r2SCAN+rVV10 predicts that tetragonal LaZnBi2 in P4/nmm, #129 has a states at Fermi level with spin-orbit coupling of 0.39 per eV per atom.
r2SCAN+rVV10 gives La3RhNTe in P21/m a states at Fermi level with spin-orbit coupling of 0.51 per eV per atom.
r²SCAN predicts that tetragonal Hf4FePd in P4/mcc, #124 has a states at Fermi level with spin-orbit coupling of 1.03 per eV per atom.
r2SCAN+rVV10 gives monoclinic Rb3PbCe2S6 in C2/m, #12 a states at Fermi level with spin-orbit coupling of 0.90 per eV per atom.
r²SCAN gives orthorhombic HfZr2IrAg2Al3 in Amm2, #38 a states at Fermi level with spin-orbit coupling of 0.65 per eV per atom.
r2SCAN+U predicts that cubic Ba4CrTa3O12 in Im-3m, #229 has a states at Fermi level with spin-orbit coupling of 0.19 per eV per atom.
r²SCAN gives Mg14CuSn in P-6m2 a states at Fermi level with spin-orbit coupling of 0.38 per eV per atom.
r²SCAN gives Ta3C in R-3m a states at Fermi level with spin-orbit coupling of 0.46 per eV per atom and a cohesive energy with spin-orbit coupling of 7.98 eV/atom.
r²SCAN predicts that monoclinic Hf2CoSi2 in C2/m, #12 has a states at Fermi level with spin-orbit coupling of 0.34 per eV per atom and a cohesive energy with spin-orbit coupling of 6.04 eV/atom.
r²SCAN predicts that SrAg2Sn2 in I4/mmm has a states at Fermi level with spin-orbit coupling of 0.32 per eV per atom.
r²SCAN predicts that Mo4Rh3Ir2 in C2/m has a states at Fermi level with spin-orbit coupling of 0.67 per eV per atom.
r²SCAN gives Au8InGa2 in C2/m a states at Fermi level with spin-orbit coupling of 0.24 per eV per atom.
r²SCAN predicts that Rh2IrGa8 in C2/m has a states at Fermi level with spin-orbit coupling of 0.31 per eV per atom.
r²SCAN gives tetragonal HfZr2Ru5B2 in P4/mbm, #127 a states at Fermi level with spin-orbit coupling of 0.54 per eV per atom and a cohesive energy with spin-orbit coupling of 6.72 eV/atom.
r²SCAN gives orthorhombic Au7Sb3 in Immm, #71 a states at Fermi level with spin-orbit coupling of 0.39 per eV per atom.
r²SCAN predicts that orthorhombic Sr2RhPtAl4 in Amm2, #38 has a states at Fermi level with spin-orbit coupling of 0.44 per eV per atom.
r²SCAN predicts that monoclinic Ba5Al2Sn5 in C2/m, #12 has a states at Fermi level with spin-orbit coupling of 0.40 per eV per atom.
r²SCAN predicts that tetragonal ScIn2Sn in P4/mmm, #123 has a states at Fermi level with spin-orbit coupling of 0.45 per eV per atom.
r2SCAN+rVV10 predicts that monoclinic AuSnSe4 in C2/m, #12 has a states at Fermi level with spin-orbit coupling of 0.29 per eV per atom.
r²SCAN predicts that tetragonal NbVIr2 in P4/mmm, #123 has a states at Fermi level with spin-orbit coupling of 0.68 per eV per atom and a cohesive energy with spin-orbit coupling of 6.52 eV/atom.
r²SCAN predicts that orthorhombic Mg6Pd5Pt in Cmmm, #65 has a states at Fermi level with spin-orbit coupling of 0.30 per eV per atom.
r²SCAN gives tetragonal HfPd2Si2 in I4/mmm, #139 a states at Fermi level with spin-orbit coupling of 0.42 per eV per atom.
r2SCAN+rVV10 gives monoclinic SrCaSb4 in Pm, #6 a states at Fermi level with spin-orbit coupling of 0.13 per eV per atom.
r²SCAN predicts that monoclinic Sc4HfZr in C2/c, #15 has a states at Fermi level with spin-orbit coupling of 0.98 per eV per atom and a cohesive energy with spin-orbit coupling of 4.59 eV/atom.
r²SCAN predicts that rhombohedral K6InSn2 in R-3m, #166 has a states at Fermi level with spin-orbit coupling of 0.36 per eV per atom.
r²SCAN gives tetragonal Ta8Tc in I4/mmm, #139 a states at Fermi level with spin-orbit coupling of 0.92 per eV per atom.
r²SCAN gives hexagonal La6AuAl2 in P-62m, #189 a states at Fermi level with spin-orbit coupling of 1.21 per eV per atom.
r²SCAN gives orthorhombic Ta2Co3Rh3 in Pmmm, #47 a states at Fermi level with spin-orbit coupling of 0.54 per eV per atom and a cohesive energy with spin-orbit coupling of 5.95 eV/atom.
r2SCAN+rVV10 predicts that tetragonal Ba2Sc2Sb2As in I4/mmm, #139 has a states at Fermi level with spin-orbit coupling of 0.84 per eV per atom.
r²SCAN gives monoclinic Hf2Ru3Ga2 in C2/m, #12 a states at Fermi level with spin-orbit coupling of 0.52 per eV per atom.
r²SCAN predicts that Ta2NiGe in P21/m has a states at Fermi level with spin-orbit coupling of 0.70 per eV per atom.
r2SCAN+rVV10 predicts that CsPuCl14 in C2 has a states at Fermi level with spin-orbit coupling of 0.21 per eV per atom.